Computed values

OH⁻-induced Si–H bond rupture in SiH(SiH3)2-H (a molecular model of silicon) in aqueous media, associative attack at 1 molar etchant, with 4 more water molecules included explicitly; PBE0-D3(BJ)/SMD//B3LYP-D4 (remark: this method missed its lab check); complexation free energy at 25 °C (reactant complex minus separated reactants) 30.1 kJ mol⁻¹; Gibbs free energy of the first transition state (Si-O bond formation) relative to the separated reactants at 25 °C 49.3 kJ mol⁻¹; relative Gibbs energy of intermediate 1 (adduct, 25 °C, separated reactants = 0) 40.9 kJ mol⁻¹; Gibbs free energy of TS2 (Si–H bond cleavage) relative to the separated reactants at 25 °C 66.2 kJ mol⁻¹; relative free energy of the bond-cleaved second intermediate bearing a new group on its center (25 °C, sum of isolated reactants set to zero) 57.4 kJ mol⁻¹; relative free energy of the product complex (PC) at 25 °C, with the sum of the isolated reactants set to zero -48.4 kJ mol⁻¹
zircon-type hafnium silicate, vacancy–H complex (V_O–H_i), charge -2, spin 1/2, about C1 symmetry, nucleus: O with 1 Si at 1.62 Å and 2 Hf at 2.09 to 2.27 Å, 2.27 Å from the atom with the most spin; r2SCAN on HSE06 geometries; ¹⁷O nuclear quadrupole coupling e²Qq/h -3.05 MHz; spin-up minus spin-down electron count in the atom's Voronoi cell 0.039 electrons
hydroxylated monoclinic HfO2(-111) with terminal and bridging OH densities of 2.3 and 2.3 nm⁻² respectively, band of the O-H stretch of hydrogen-bonded OH bonded to two Hf (3 modes per cell), 1.3 nm² surface cell; r2SCAN+rVV10 (remark: such values missed their lab check in r2SCAN+rVV10); harmonic vibrational frequency (intensity-weighted average) 3112 cm-1; harmonic wavenumber after deuteration (H → D) 2270 cm-1
2H-tungsten diselenide, Be incorporated on the W sublattice (Be_W), best-case growth conditions for incorporation, μ_Be = -1.88 eV and μ_W = -1.83 eV with the elemental standard states as zero; r2SCAN+rVV10 with HSE06 band edges (remark: not checked against measurements); energy of formation for net charge 0 with the electron chemical potential at the VBM 3.89 eV
aqueous [Sb(C3H2O4)(OH)2(H2O)]⁻, seesaw, singlet, ligand bound by 1 carboxyl O; ligand, in any protonation state: malonate; ωB97M-V/SMD//B3LYP-D4 with no outer waters; IAO partial charge of Sb 1.62 e; intrinsic atomic orbital charge on the malonate ligand -1.54 e; average net charge per OH⁻ ligand from IAO population analysis -0.54 e; net charge on the water ligand from IAO population analysis 0.00 e; IAO charge on the most positive H 0.409 e
Ge(100)-(2×1), with one OH and one H on each dimer, and every OH on the same side of the row, reaction O-H* + Ti(OiPr)4 → O-Ti(OiPr)3* + iPrOH (first ligand exchange), 1.28 nm² cell; ωB97M-V//r2SCAN+rVV10 (remark: r2SCAN+rVV10 missed its lab check on barriers); overall reaction barrier, maximum energy rise from any state to a subsequent state, including product desorption 0.55 eV
diamond cubic Si [Fd-3m], interstitial N next to interstitial O, charge -1, Cs symmetry; HSE06 at r2SCAN's lattice; average distance between the defect O and its 2 neighbouring Si atoms in a supercell of 64 lattice sites sampled at a single k-point 1.642 angstrom; average distance between the defect N and its 3 neighbouring Si atoms in a supercell of 64 lattice sites sampled at a single k-point 1.736 angstrom
a-SiN:H with 20 at.% H (Si44N62H26 model), one Xe atom, most stable site in a single supercell, center 3.12 Å from the nearest unperturbed host atom, shortest guest–host distance d(Xe–H) = 3.12 Å; r2SCAN+rVV10 (remark: not checked against measurements; the glass is a bond-switching model); solution energy E_sol (gas-phase reference, negative = bound) -0.50 eV; E_sol(with ZPE) − E_sol(without ZPE) 0.01 eV
a-Al2O3 with a surface OH coverage of 7.2 per nm², reaction MoCl5 → MoCl4* + Cl* at a full inhibitor layer of isopropanol (bound by iPrOH + OH* → C3H7O* + H2O; 3.6 per nm²), less one molecule per cell,, supercell area 1.11 nm², p_gas = 10 Pa; transition-state theory on rev-vdW-DF2//r2SCAN+rVV10 (remark: not checked against measurements; a product has no bond to the surface, and might desorb; a surface atom is drawn up, over an unknown barrier; from a constrained structure, not a true saddle; one patch of a glass that a learned potential made; other bonds change too; the product can fall back, so it assumes a further step that takes 1 s; the slab has a lower form; with estimated vibrations); log10(net TOF / s⁻¹) at 250 °C, without competing reactions 0.8; log10(net TOF / s⁻¹) at 400 °C, without competing reactions -2.5; log10(net TOF / s⁻¹) at 550 °C, without competing reactions -4.5
surface decomposition of CH3CH2CH2CH3* to CH3CH2CH2CH2* + H* on the Si termination of CoSi2(111); r2SCAN+rVV10//rev-vdW-DF2 (remark: the same calculation in rev-vdW-DF2 missed its lab check); ETS − EIS, with the adsorbed reactant as initial state 1.14 eV; apparent activation energy relative to the gas-phase reactant 0.77 eV
loss of one H from AlH2(N(CH3)2)* to form AlH(N(CH3)2)* and H* on mixed Al/Co-terminated CoAl(110); rev-vdW-DF2; TS Al···H distance (bond cleavage) 2.24 angstrom; abs(ν_imag) at the TS, rigid slab 364 cm-1; total net Bader charge of the adsorbed species in the TS geometry 0.44 e; ZPE difference between transition state and initial state -0.04 eV
amorphous Al2O3 between TaN(001) electrodes with 4.8 more O per nm², model's 27 Al atoms bonded to five O in the amorphous Al2O3 in a stack; PBEsol on r2SCAN geometries (remark: atoms' shifts narrowly missed their lab check; one small model of the interface; the stack has a lower, rebuilt form; the shift's zero is unsure by a few tenths of an eV; the frozen core made Al's shifts 12% off in test molecules); average initial-state Al 2p chemical shift referenced to the mean peak position in amorphous Al2O3 between 3 and 5.5 Å from the metal 0.08 eV; minimum initial-state ΔEB(Al 2p) relative to the mean EB at 3–5.5 Å from the metal in amorphous Al2O3 -0.71 eV; highest aluminum 2p core-level binding-energy shift (initial state) from the average over the amorphous Al2O3 region 3 to 5.5 Å from the metal 0.86 eV